First-principles data

Crystal  System  Functional  Remark  Bader effective charge of hafnium in the ground state [e]  Final-state Bader charge of Hf, including the core-hole charge [e]
hydroxylated monoclinic HfO2(-111), with 2.3 terminal OH and 2.3 bridging OH per nm²  surface Hf atom (bonded to 6 O; 2.1 Å below the adsorbate-free surface's top heavy atom) beside the adsorbed product of the step O-H* + (O)2Hf(NMe2)2* → (O)3Hf(NMe2)* + HNMe2 (earlier: Hf(NMe2)4 binds at O-H and loses NMe2 as HNMe2, then the grafted group loses NMe2 as HNMe2 to another O-H), coverage 0.76 per nm²  r2SCAN on r2SCAN+rVV10 geometries  the product may have lower forms  2.59  2.73